Calculated properties

compound  space group  functional  photoluminescence (PL) emission energy of divalent manganese from r2SCAN with a Hubbard U correction [eV]
Ca2MgTeO6  P-1  r2SCAN+U, scaled to measurement  2.16